First-principles data

Formula, Space group, System, Theory, Remark, Result
wurtzite BeTe, -, "biaxial ε∥ = -1.5%, (0001) plane", GGA-PBEsol, -, "energy relative to the unstrained cell 4.698 meV/atom; mean in-plane stress, positive in tension -2.343 GPa"
platinum palladium nickel germanide (PtPd2NiGe4), "Pm, #6", "biaxial ε∥ = +1%, (001) plane", PET-OMat-S (machine-learned potential), -, "energy relative to the unstrained cell 1.657 meV/atom; mean in-plane stress, positive in tension 1.640 GPa"
BaPbSn2O6, P4/mmm, "+1.6% uniaxial strain along [110], other dimensions held", r2SCAN+rVV10, -, "energy relative to the unstrained cell 3.018 meV/atom; uniaxial stress, positive in tension 4.723 GPa"
lithium barium fluoride (LiBaF3), "Pm-3m, #221", shear strain of +3% between the [110] and [001] directions, MS2, -, energy relative to the unstrained cell 1.100 meV/atom; shear stress 1.536 GPa
ordered Mg0.5Zn0.5Te, "P3m1, #156", +2.4% biaxial (0001) strain at constant perpendicular cell length, CHGNet 0.3.0 (machine-learned potential), -, "energy relative to the unstrained cell 9.642 meV/atom; mean in-plane stress, positive in tension 1.858 GPa"
ordered Ga0.25Al0.75N, "P3m1, #156", "ε = +1.6% along [0001], all other strain components zero", r2SCAN meta-GGA, -, "energy relative to the unstrained cell 3.284 meV/atom; uniaxial stress, positive in tension 6.292 GPa"
AuAg2CuIn12 intermetallic, "Pmm2, #25", +1.6% biaxial (100) strain at constant perpendicular cell length, r2SCAN meta-GGA, doubtful, energy relative to the unstrained cell 3.649 meV/atom
PdAuSn8 intermetallic, "C222, #21", "biaxial ε∥ = -1%, (001) plane", GGA-PBE, doubtful, energy relative to the unstrained cell 1.810 meV/atom
Sc2Ge2Te5, P-3m1, -0.5% uniaxial strain along [11-20], rev-vdW-DF2, -, "energy relative to the unstrained cell 0.162 meV/atom; uniaxial stress, positive in tension -0.333 GPa"
AuIn4 intermetallic, "Ccce, #68", "biaxial ε∥ = +0.75%, (001) plane", MACE-MPA-0 (machine-learned potential), -, "energy relative to the unstrained cell 0.402 meV/atom; mean in-plane stress, positive in tension 0.333 GPa"
sodium oxide (NaO), "Immm, #71", "biaxial ε∥ = -1.2%, (010) plane", PET-MAD-S 1.6+D3(BJ) (machine-learned potential), -, "energy relative to the unstrained cell 1.306 meV/atom; mean in-plane stress, positive in tension -1.403 GPa"
ordered Ga0.5Al0.5P, "Pmn21, #31", "biaxial ε∥ = -3%, (001) plane", GGA-PBEsol, -, "energy relative to the unstrained cell 16.44 meV/atom; mean in-plane stress, positive in tension -4.403 GPa"
iron cobalt nickel boride (Fe2CoNiB4), "Pm, #6", shear strain of +1.2% between the [100] and [010] directions, PET-OMat-S (machine-learned potential), -, energy relative to the unstrained cell 0.691 meV/atom; shear stress 2.285 GPa
ScTaSbP, "P-6m2, #187", uniaxial strain ∥ [1-100]: -2.4%, PET-OMat-S (machine-learned potential), -, "energy relative to the unstrained cell 2.516 meV/atom; uniaxial stress, positive in tension -1.654 GPa"
LaIr3GeSi, "P6/mmm, #191", "biaxial ε∥ = -1.5%, (0001) plane", GGA-PBEsol, -, "energy relative to the unstrained cell 9.198 meV/atom; mean in-plane stress, positive in tension -5.875 GPa"
cuprite Cu2O, -, uniaxial strain ∥ [111]: -3%, PBE+U, -, "energy relative to the unstrained cell 0.544 meV/atom; uniaxial stress, positive in tension -0.450 GPa"
Ge5Si7, "P3m1, #156", uniaxial strain ∥ [1-100]: +2%, PET-OMAD-S (machine-learned potential), -, "energy relative to the unstrained cell 3.280 meV/atom; uniaxial stress, positive in tension 2.477 GPa"
orthorhombic BaI2, Pnma, "+2.25% uniaxial strain along [100], other dimensions held", GGA-PBE, -, "energy relative to the unstrained cell 1.853 meV/atom; uniaxial stress, positive in tension 0.586 GPa"
GeSiC2, P3m1, -1% biaxial strain in the (0001) plane, GGA-PBE, -, "energy relative to the unstrained cell 3.830 meV/atom; mean in-plane stress, positive in tension -5.423 GPa"
Ti4Al2CN, "P-3m1, #164", "ε = -1.5% along [1-100], all other strain components zero", PET-OMAD-S (machine-learned potential), -, "energy relative to the unstrained cell 2.464 meV/atom; uniaxial stress, positive in tension -4.045 GPa"
Hf2TiNiSi8, Pm, "+4.5% biaxial strain in the (001) plane, other dimensions held", PET-OMat-S (machine-learned potential), -, "energy relative to the unstrained cell 44.23 meV/atom; mean in-plane stress, positive in tension 9.252 GPa"
sodium lanthanum titanium oxide (NaLaTi2O6), "I-42m, #121", +2.4% biaxial (100) strain at constant perpendicular cell length, GGA-PBE, -, "energy relative to the unstrained cell 15.69 meV/atom; mean in-plane stress, positive in tension 8.830 GPa"
WMo3, Cmmm, "-4.5% uniaxial strain along [010], other dimensions held", EAM (force field), -, "energy relative to the unstrained cell 48.60 meV/atom; uniaxial stress, positive in tension -22.83 GPa"
CoCu, P-6m2, +1% uniaxial strain along [11-20], MEAM (force field), -, "energy relative to the unstrained cell 0.664 meV/atom; uniaxial stress, positive in tension 1.817 GPa"
ordered Ge0.25Si0.75, "Pmn21, #31", "biaxial ε∥ = -1.5%, (001) plane", GFN1-xTB (tight binding), -, "energy relative to the unstrained cell 4.106 meV/atom; mean in-plane stress, positive in tension -1.979 GPa"
ordered BaZr0.5Ti0.5O3, "P4/mmm, #123", "biaxial ε∥ = +1.5%, (001) plane", rigid-ion Morse (force field), -, "energy relative to the unstrained cell 6.094 meV/atom; mean in-plane stress, positive in tension 4.552 GPa"
titanium tantalum aluminum carbide (Ti3Ta3Al2C4), "P3m1, #156", "biaxial ε∥ = -1%, (10-10) plane", MACE-MPA-0 (machine-learned potential), -, "energy relative to the unstrained cell 3.467 meV/atom; mean in-plane stress, positive in tension -4.438 GPa"
ordered In0.5Al0.5P0.5As0.5, "Pmm2, #25", "biaxial ε∥ = -3%, (001) plane", SevenNet-l3i5 (machine-learned potential), -, "energy relative to the unstrained cell 13.60 meV/atom; mean in-plane stress, positive in tension -2.941 GPa"
β-Y2Si2O7, C2/m, -2% biaxial strain in the (100) plane, GGA-PBEsol, -, "energy relative to the unstrained cell 6.181 meV/atom; mean in-plane stress, positive in tension -3.740 GPa"
Ti2N2O, Cmc21, -0.75% biaxial strain in the (010) plane, SevenNet-l3i5 (machine-learned potential), -, "energy relative to the unstrained cell 0.690 meV/atom; mean in-plane stress, positive in tension -0.850 GPa"
MnCoNi6 intermetallic, "P4/mmm, #123", uniaxial strain ∥ [001]: -1.5%, PET-OMat-S (machine-learned potential), -, "energy relative to the unstrained cell 1.101 meV/atom; uniaxial stress, positive in tension -2.064 GPa"
Ge2SbAsTe5, P3m1, +1.5% biaxial strain in the (0001) plane, rev-vdW-DF2, -, "energy relative to the unstrained cell 3.199 meV/atom; mean in-plane stress, positive in tension 1.169 GPa"